Computed values

AgCSO3F3 in R-3, conduction-band electrons | r2SCAN with spin–orbit coupling | thermoelectric power at 300 K and a carrier density of 1e+18 cm⁻³ -545 μV K⁻¹ | thermoelectric power at 300 K and a carrier density of 1e+19 cm⁻³ -347 μV K⁻¹ | thermoelectric power at 300 K and a carrier density of 1e+20 cm⁻³ -152 μV K⁻¹ | thermoelectric power at 300 K and a carrier density of 1e+21 cm⁻³ -24 μV K⁻¹